| Compound | Symmetry | Method | Dy-d PDOS at EF [per eV per Dy atom] |
|---|---|---|---|
| Dy3PbC | No. 221 | r2SCAN+rVV10 | 0.61 |